Computed values

Task: estimate the optB88-vdW//rev-vdW-DF2 result for SiH3 adsorbed on Ir(111) already carrying 7.8 Cl adatoms per square nanometre (A = 1.03 nm²) (remark: the same calculation in rev-vdW-DF2 missed its lab check on clean surfaces; a bond is so stretched that an adsorbate may be little more than its pieces; the layer rearranges into a higher form than its reference, and a lower one may exist; an adsorbed state may be short-lived; the search may have missed a lower arrangement of the layer).
Answer: formation energy (against SiH4(g) and H2(g)) -1.21 eV